Simulation summary

Within r2SCAN molecular dynamics, the recoil ejection of Ru from the surface of clean Ru(10-10) surface (Ru given 8.884 eV along the outward surface normal, 10 Ru-Ru bonds to the rest of the surface, Δz = 0.68 Å below the highest atom, 0.92 nm² cell, 0 K, single run) is found to have a force on ruthenium directed back towards the surface at 109.38 fs of 2.01 eV/Å, a force on ruthenium directed back towards the surface at 139.52 fs of 1.28 eV/Å, a force on ruthenium directed back towards the surface at 175.38 fs of 0.74 eV/Å and a force on ruthenium directed back towards the surface at 223.38 fs of 0.29 eV/Å.